Calculated properties

N$_2$NaTa (R$\bar{3}$m) by r2SCAN → net magnetic moment 0.00 μB per atom
Ba$_2$GdO$_6$Ru (Fm$\bar{3}$m) by r2SCAN → net magnetic moment 0.00 μB per atom